Calculated properties

We ran HSE06 hybrid DFT on a complex of a barium atom occupying a hafnium lattice site and a tungsten atom occupying a hafnium lattice site (Ba_Hf–W_Hf) in m-hafnium oxide (remark: some electrons of Ba_Hf–W_Hf(-3) may be the host's own; some electrons of W_Hf(-3) may be the host's own) and found that its pairing energy (positive means attraction) for Fermi energy at the conduction band edge is -0.68 eV.
When a complex of a gallium atom occupying a silicon lattice site and a zirconium atom occupying a silicon lattice site (Ga_Si–Zr_Si) in low quartz (silica) is calculated with HSE06 hybrid DFT, the pairing energy (positive means attraction) for Ga_Si^{0} + Zr_Si^{0} ⇌ (Ga_Si-Zr_Si)^{0} is 0.14 eV and the pairing energy (positive means attraction) for Ga_Si^{-} + Zr_Si^{0} ⇌ (Ga_Si-Zr_Si)^{-} is -0.13 eV.